DFT results

* MnBiSbO<sub>6</sub> (P312): DFT-r2SCAN (remark: doubtful: the cell and its end members may not have kept one structure) mixing energy relative to MnSb<sub>2</sub>O<sub>6</sub> and MnBi<sub>2</sub>O<sub>6</sub> in the P-31m structure 18.05 meV per atom